## monoclinic TiTa2VSi8 (space group C2), neutral interstitial H atom (H_i), 36-atom supercell, elemental reference states
r2SCAN meta-GGA results
formation enthalpy: 1.4 eV

## trigonal Zr2Pt3Se10 (space group P-3m1), neutral Pt-site vacancy (V_Pt) (site 2 of 2), 45-atom supercell, elemental reference states
HSE06+D3(BJ) results
remark: doubtful: it includes the strain energy of another functional's geometry
formation enthalpy: 4.0 eV

## ZnSiN2 (space group R3m), neutral Si-on-Zn antisite, 28-atom cell
r2SCAN+D3(BJ) results
theoretical largest gap near EF: 1.721 eV
theoretical E_LUMO − E_HOMO: 1.721 eV

## monoclinic Cd2OS (010) (space group Cm), 3.9 Å thick
r2SCAN+D3(BJ) results
theoretical bandgap: 2.2 eV

## tetragonal In4SnTe5 (100) (space group I4/mmm), 8.8 Å thick
HSE06 hybrid DFT results
remark: doubtful: it includes the strain energy of another functional's geometry
surface energy σ: 0.2 J/m²

## monoclinic GaAl3AsP2Bi (space group Cm)
PET-OMAD-S (machine-learned potential) results
volume: 23 Å³ per atom

## rhombohedral MgCoO3 (space group R-3)
HSE06 hybrid DFT results
net spin moment: 0.2 Bohr magnetons per atom

## orthorhombic V3Ni5 (space group Pbam), neutral vanadium on the Ni site (site 3 of 3), simulation box of 32 atoms
r2SCAN meta-GGA results
average outward relaxation of the first-neighbor shell around the defect: 0.034 Å
maximum host-atom displacement: 0.123 Å

## tetragonal TaWSi4 (110) (space group P4/mmm), 9.1 Å thick
r2SCAN meta-GGA results
electron work function: 4.2 eV

## tetragonal SrRhNiGa2 (space group I-4m2), Cu-for-Rh substitution (Cu_Rh), 1-in-5 replacement
DFT (PBEsol) results
ΔE_sub: 1.2 eV

## tetragonal BeCdSn2P4 (space group I-4)
MS2 results
remark: doubtful
average electron effective mass: 0.15 m_e

## tetragonal Ca2CuGa3Al4 (space group P-4m2), neutral Ga-site vacancy (V_Ga) (5-fold site), simulation box of 30 atoms
N12 results
electronic density of states near the Fermi level (within about 0.4 eV): 0.339 states/eV per atom

## monoclinic ordered Al0.625In0.125Ga0.25Te0.5Se0.5 (space group Pm)
PET-MAD-S 1.6+D3(BJ) (machine-learned potential) results
bulk modulus B0: 27 GPa

## tetragonal Ca2Cu4Si3P (space group P4mm)
HSE06 hybrid DFT results
electronic density of states near the Fermi level (within about 0.4 eV): 0.200 states/eV per atom

## Pb2Cd2SnSe5 (space group R-3m)
PET-OMAD-S (machine-learned potential) results
volume: 25 Å³ per atom

## LiCrBr4 (space group P2/m), sheet, 3 layers
r2SCAN+rVV10 results
cleaving energy: 0.2 J/m²

## rhombohedral Li2TlAsI6 (11-20) (space group R-3), 10.8 Å thick
r2SCAN meta-GGA results
VBM depth below vacuum: 6.4 eV

## trigonal Hf2VCN2 (space group P3m1)
r2SCAN meta-GGA results
volume: 11 Å³ per atom

## cubic Hf3Si (space group Pm-3n), Sc-for-Hf substitution (Sc_Hf), 1-in-24 replacement
r2SCAN meta-GGA results
a-axis length: 5.375 Å
⟨d⟩ from the doped site to its 14 NNs: 3.143 Å
per-atom volume change ΔV/V0: 0.128 %

## orthorhombic Fe3RhPd2 (100) (space group Cmmm), 3.8 Å thick
PBEsol+DMFT results
largest lasting magnetic moment of any d shell in the paramagnetic regime: 2.882 Bohr magnetons
largest unscreened (instantaneous) d-shell local moment: 3.003 Bohr magnetons

## trigonal Ta4TiRu7 (space group P3m1)
r2SCAN meta-GGA results
mass density: 13.05 g/cm^3
average nearest-neighbor distance: 2.629 Å
a-axis length: 5.183 Å
cell parameter along the c axis: 8.089 Å
mean nearest-neighbour (NN) distance of titanium for a coordination number of 6: 2.966 Å
mean nearest-neighbour (NN) distance of tantalum for a coordination number of 6: 2.850 Å

## orthorhombic ZrIBr2 (space group Amm2), Te-for-Br substitution (Te_Br) (site 1 of 3), 1-in-16 replacement
DFT-LDA results
remark: doubtful: it includes the strain energy of another functional's geometry
ΔE_sub: 1.1 eV

## trigonal Hf2TaSe4Te2 (space group P3m1), S-for-Te substitution (S_Te) (next to 3 Hf), 1-in-8 replacement
r2SCAN+D3(BJ) results
a-axis length: 3.717 Å
cell parameter along the c axis: 19.26 Å
⟨d⟩ from the doped site to its 3 NNs: 2.524 Å
per-atom volume change ΔV/V0: -0.902 %

## La2Ni4GeSb3 (space group P-4m2), Bi substituting for Sb (4-fold site), 1 in 12
DFT-LDA results
remark: doubtful: it includes the strain energy of another functional's geometry
ΔE_sub: 0.9 eV